First-principles data

Q: What does RPBE//rev-vdW-DF2 give for the surface reaction H2O2* → OOH* + H* on the (111) face of rhodium at an initial methylcyclopentadienyl (MeCp) coverage of 1.9 nm⁻² (1.57 nm² cell)?
A: The transition-state energy relative to the adsorbed reactant is 0.59 eV.

Task: estimate the RPBE//rev-vdW-DF2 result for the reaction Ni(iPr-dad)2* → Ni(CH3CH(CH3)NCHCHNC(CH3)CH3)(iPr-dad)* + H* on Al/Ni-terminated NiAl(110) precovered with 4.9 C2H5 per nm² (1.64 nm² cell, iPr-dad: 1,4-diisopropyl-1,4-diazabutadiene) (remark: the barrier may be too high, as the path starts above the reactants' lowest state; the reactant is unbound in this method, so this means little).
Answer: transition-state energy relative to the adsorbed reactant 2.67 eV

Task: estimate the RPBE//rev-vdW-DF2 result for the surface reaction BH3* → BH2* + H* over Mo(110) in the presence of 2.3 adsorbed acac groups per nm² (1.75 nm² cell, acac: acetylacetonate) (remark: the layer has a lower arrangement that the search missed; the barrier may be too high, as the path starts above the reactants' lowest state).
Answer: transition-state energy relative to the adsorbed reactant 0.45 eV

Q: What does optB88-vdW//rev-vdW-DF2 give for the reaction Rh(CH2CHCH2)(CO)2* → Rh(CO)2* + CH2CHCH2* on Si-terminated MnP-type RhSi(011) (axes b < a < c) precovered with 12.6 H per nm² (1.58 nm² cell) (remark: the same calculation in rev-vdW-DF2 missed its lab check on clean surfaces' barriers; the layer rearranges into a higher form than its reference, and a lower one may exist; the surface itself rearranges; only an estimate, as no saddle converged)?
A: The transition-state energy relative to the adsorbed reactant is 0.40 eV.